Within LDA, ReWS$_{3}$Se (P3m1, trigonal) (remark: doubtful: it includes the strain energy of another functional's geometry) is found to have an energy of mixing from W2S3Se and Re2S3Se in the P3m1 structure of 28.49 meV/atom.